Computed values

crystal, symmetry, system, method, remark, result
the product complex of the gas-phase protolysis Sc(Me-amd)3 + H2O2 → Sc(Me-amd)2(OOH) + HMe-amd, -, "singlet; HMe-amd: N,N'-dimethylacetamidine, Me-amd: N,N'-dimethylacetamidinate", ωB97M-V//ωB97X-D3(BJ), not checked against measurements, "H(298 K) − ΣH(free reactants, 298 K) -118.6 kJ mol⁻¹"
AlH(CH3)2* dissociation to AlH(CH3)* and CH3* on the Al-terminated RuAl(100) surface at a precoverage of 13.0 F nm⁻², -, surface cell area 1.07 nm², harmonic transition-state theory on optB88-vdW//rev-vdW-DF2, "the same calculation in rev-vdW-DF2 missed its lab check on clean surfaces' barriers; a bond is so stretched that an adsorbate may be little more than its pieces; the layer rearranges into a higher form than its reference, and a lower one may exist; the surface itself rearranges; the barrier may be too high, as the path starts above the reactants' lowest state; the saddle has no imaginary mode on a rigid slab; the saddle is mainly another motion than the bond's breaking", "300 °C reverse rate constant per site at unit coverages, log10(k/s⁻¹) -14.0"
the reaction AlHI* → AlI* + H* on Al-terminated Ni2Al3(10-11), -, -, rev-vdW-DF2, this method missed its lab check, activation energy from the adsorbed reactant 0.32 eV
HfO2, Pca21, "Al on Hf's site next to F on O's site, charge +1, spin 1/2, on the O site with 3 Hf at a mean 2.10 Å, about C1 symmetry, nucleus: O with 1 Al at 1.98 Å, 2 Hf at 2.08 to 2.25 Å and 1 O at 2.26 Å, 2.26 Å from the atom with the most spin", r2SCAN on HSE06 geometries, "a lower, rearranged state exists; the electron may be partly the host's own; in a test radical the isotropic part was over 25% off the all-electron value", a_iso(¹⁷O) -67.5 MHz; uniaxial hyperfine constant b of the oxygen-17 nucleus (A∥ = a + 2b) -49.3 MHz
Ti, P63/mmc, dissolved K, optB86b-vdW on r2SCAN geometries, the same calculation in r2SCAN missed its lab check on differences between solutes; this route is in doubt, "equilibrium vacancy-mechanism diffusion activation energy Q, measured from its lowest-energy site 2.33 eV"
the reaction WCl6(g) + 5 SiH2Cl2(g) → WSi2(s) + 3 SiCl2(g) + 10 HCl(g), -, -, CCSD(T) with measured sublimation enthalpies and rev-vdW-DF2's formation energy of the solid, -, enthalpy change of the reaction at 298 K 6.09 eV
Ir(C2H4)2(O2C5H7) adsorbed on C2H5-precovered Ir(111) at 5.0 C2H5 nm⁻², -, "1.61 nm² cell, acac: acetylacetonate", rev-vdW-DF2, this method missed its lab check on clean surfaces; it may split as it lands; it binds differently on the clean surface, "change in adsorbate binding energy from the clean surface (positive = weakened, negative = strengthened) 1.70 eV"
gas-phase dissociation BMe2Ph⁺ → BMePh + CH3⁺, -, -, ωB97M-V//ωB97X-D3(BJ), not checked against measurements, E_diss at 0 K 5.53 eV
amorphous In-Ga-Zn oxide (In:Ga:Zn = 2:1:2), -, "O atom (neighbours Ga at 1.83 Å (which has 4 O), Zn at 1.93 Å (5 O), In at 2.27 Å (6 O); H at 2.24 Å; 2.24 Å from the defect) at an O vacancy with one H 2.9 Å away (charge -1; as H on metal; the missing O was bonded to 2 Ga and 1 Zn; the metals nearest to the vacant site are In at 2.1 Å, In at 2.1 Å, Zn at 2.2 Å, Zn at 3.3 Å and Ga at 3.4 Å)", DFT-r2SCAN, "such values missed their lab check; a learned potential made the glass; it may ionize in a larger cell; metals trap two of the electrons, and in HSE06 such forms are almost never as stable as charge +1; includes a lasting rearrangement of the glass", electric quadrupole coupling constant C_Q of the O-17 nucleus 5.00 MHz; EFG asymmetry parameter η 0.14
gaseous TeCl(OSiMe3), -, name: chloro(trimethylsiloxo)tellurium, ωB97M-V//ωB97X-D3(BJ), -, Te 5p character of the vertically ionized orbital 80 %; Cl 3p character of the vertically ionized orbital 10 %; O 2p character of the vertically ionized orbital 8 %; root-mean-square (RMS) radius of the orbital from which the electron is removed in vertical ionization 1.8 Å
ScAl, Pm-3m, "suspended 1.08 nm diameter [100]-oriented nanowire, 16-atom Al8Sc8 repeat unit", DFT-r2SCAN, "magnetic here, unlike the bulk, perhaps spuriously; functionals differ widely on its moments; its moments gain little, and may vanish with more k-points", highest atom-resolved magnetic moment 0.11 μ_B; min. on-site moment μ_min (negative if antiparallel to μ_max) -0.11 μ_B; net magnetic moment per 16-atom cell (sum of atomic moments) 0.00 μ_B
cleavage of the Si–O bond by aqueous HF2⁻ in the Si(OSiH3)(OH)2-OSiH3 cluster model of SiO2, -, "etchant 1 mol dm⁻³, 1 additional explicit solvent water, associative mechanism", DLPNO-CCSD(T)/CBS//B3LYP-D4 plus ωB97M-V/SMD solvation, this method missed its lab check; the change with temperature is unreliable; with so few waters the barrier may be far off, log10 of the pseudo-first-order Eyring rate constant per bond in s⁻¹ at 80 °C and 1 mol/L etchant 5.2